Computed values

## trigonal ordered Ga0.5Al0.5N (P3m1, #156), +4.5% [0001]/[1-100] shear strain
GW (G0W0@PBEsol) results
calculated band gap: 3.81 eV

## cubic cobalt monogermanide (Pm-3m, #221), lattice fixed to that of CoFe
PBEsol results
mean nearest-neighbor separation: 2.423 Å
mean distance between the germanium site and the 8 closest atoms: 2.423 Å